When P_Al in zinc-blende AlAs (neutral) is calculated with HSE06 (partly with r2SCAN force constants) + T-matrix (remark: not checked against measurements; from a small supercell, whose images affect the defect strongly; the force constants are rough), the ν_res, lowest resonant scattering frequency of phonons, sharp or broad, from phase shifts is 1.8 THz. When an O atom (bonded to 1 In and 3 Ga; to 3 Ga without the defect; 3.87 Å from the defect) at an O vacancy holding two H (charge 0; as two H on metals; the missing O was bonded to 2 In and 2 Ga; nearest metals In at 1.9 Å, Ga at 2.1 Å, In at 2.1 Å, Ga at 2.9 Å and Ga at 3.4 Å) in amorphous indium-gallium oxide (2:1 In:Ga) is calculated with r²SCAN (remark: such values missed their lab check; a learned potential made the glass; includes a lasting rearrangement of the glass), the ¹⁷O quadrupole coupling C_Q (eQV_zz/h) is 3.37 MHz and the EFG asymmetry parameter η is 0.86. We ran DD-PBE0 on HSE06 geometries on the La_Hf–Vac_O complex in ordered Hf₀.₅Zr₀.₅O₂ (space group Pc) (polar orthorhombic phase, Hf and Zr in alternate (001) planes, charge -2, spin 1/2, on the O site with 2 Hf and 1 Zr at a mean 2.11 Å, about C1 symmetry, nucleus: Zr with 6 O at 2.05 to 2.38 Å, 5.06 Å from the atom with the most spin) (remark: hardly checked against measurements for such a metal; the orbital term is left out, and may be large; the isotropic part lacks core polarization) and found that its ⁹¹Zr dipolar hyperfine term T (A∥ = a_iso + 2T) is 1.23 MHz. When one impact of a neutral 35 eV Ar atom on F-Si(100)(2×1) with one Si-F bond on each dimer atom (incident along the normal, aimed at a point 0.1 Å from the highest atom, which is F, on a line that passes 0.11 Å from F 1.5 Å above the top and 0.60 Å from Si at the top, slab at 0 K) is calculated with r2SCAN molecular dynamics (remark: one trajectory, not a mean), the max. Ar depth relative to the highest host atom (positive below, negative above) is -1.05 Å, the nearest approach of the impinging particle to any fluorine atom is 1.41 Å, the nearest approach of the impinging particle to any silicon atom is 2.65 Å, the maximum recoil energy Er,max of Si slab atoms is 14.11 eV and the maximum recoil energy Er,max of F slab atoms is 16.62 eV. When the band of the free N-H stretch of hydrogen-bonded NH2 bonded to Hf and Si (one mode per cell) at the reacting site before the step N-HfCl2(NH2)* + NH3 → N-HfCl(NH2)2* + HCl (earlier: HfCl4 binds at N-H and loses Cl as HCl, then NH3 replaces the grafted group's Cl with NH2, releasing HCl) on β-Si₃N₄(0001) with NH₂ and NH coverages of 6.0 and 6.0 nm⁻² (1.5 nm² cell) is calculated with PBEsol (remark: not checked against measurements; rough, from few k-points), the total in-plane IR intensity per cell (both components added) is 51 km/mol. We ran CCSD(T)//ωB97X-D3(BJ) on the gas-phase dissociative electron attachment e⁻ + SiMe3(tBu) → SiMe3⁻ + tBu (remark: not checked against measurements) and found that its reaction threshold energy from thermochemistry at 0 K is 2.68 eV. When the initial complex formed between Rh(NH₂)F₅ and NH₃ in the gas phase before protolytic cleavage to Rh(NH₂)₂F₄ and HF (doublet) is calculated with PBE0-D3(BJ)//ωB97X-D3(BJ) (remark: not checked against measurements; spin-contaminated), the H(298 K) − ΣH(free reactants, 298 K) is -117.3 kJ/mol. When a surface Ti atom (bonded to 5 O, and to O of the adsorbate; 1.5 Å below the adsorbate-free surface's top heavy atom) beside intact adsorbed BuPO3H2 on hydroxylated anatase TiO2(001), with 4.7 terminal OH per nm² (coverage 0.78 per nm²) is calculated with HSE06 ΔSCF on r2SCAN+rVV10 geometries (remark: its lab check passed, but had no case like this; the real surface's full reconstruction is left out; its calibration, in a metal, may not carry over; less sure for a transition metal in a compound), the Ti 2p3/2 BE (vs. E_vac of the adsorbate-free surface, one-point calibration to experiment) is 463.99 eV.